{"compound": "BiFeInTe₄", "space_group": "P3m1, trigonal", "method": "r2SCAN+rVV10", "net moment [μB per atom]": 0.00}